[PBEsol+D3(BJ)] Rb4TeSSe4 (Cm) (remark: doubtful: it includes the strain energy of another functional's geometry): energy of mixing from Rb2TeSe2 and Rb2SSe2 in the Cmc21 structure = 5.619 meV/atom